| crystal | space group | functional | result |
|---|---|---|---|
| hexagonal Hf5Sn3Zn | P63/mcm | r²SCAN | average interband ε₂ between 800 and 2500 nm 27 |
| cubic ordered Ba0.5Sr0.5Pd2 | F-43m | r²SCAN | calculated band gap 0.00 eV |
| orthorhombic Cl4Cs3F3Pb2 | Imm2 | r²SCAN+rVV10 | c-axis hole effective mass 0.32 m₀; m*h,a 0.80 m₀ |
| RbCdRuBr6 | C2 | r²SCAN+rVV10 | effective electron mass at 28° to the [101] direction 17 m₀; effective electron mass at 16° to the [10−1] direction 23 m₀ |
| TiTe2 | R-3m | r²SCAN+rVV10 | interband contribution to ε2 at 3 eV 11; interband contribution to ε2 at 5 eV 4.0 |
| USbTe | P4/nmm | r²SCAN+rVV10 | wavelength of the dip in reflectivity 600 nm; dip reflectance 29 % |
| orthorhombic BeHgTe2 | Pna21 | r²SCAN+rVV10 | VB1–VB2 splitting 0.01 eV |
| MgAg4Zn3 | Pmm2 | r²SCAN | interband contribution to ε2 at 3 eV 9.8; interband contribution to ε2 at 5 eV 2.9 |
| monoclinic CaO4Rb2Zn2 | C2/m | r²SCAN | calculated band gap 2.55 eV |
| monoclinic Pd5Sb2 | C2/m | r²SCAN | mean Bader basin volume V_Bader of Pd 16.7 Å³; mean Bader basin volume V_Bader of Sb 17.7 Å³ |
| monoclinic La2NiSn3 | Cm | r²SCAN | C44 41.7 GPa; C55 21.9 GPa; C66 31.7 GPa; C15 0.0 GPa; C25 9.6 GPa; C35 -1.2 GPa |
| Ca2YZn3 | P4/mmm | r²SCAN | colour parameter L* 76; CIELAB a* (+ red, − green) 0.00; CIELAB b* -1; chroma C* 1 |